PET-OMat-S (machine-learned potential) predicts that Au5CuSn6 in P-3m1 has a volume of 23.1 Å³/atom. PBE predicts that GaAlO$_3$ in R3 (remark: doubtful: it includes the strain energy of another functional's geometry) has a formation energy of -2.35 eV/atom.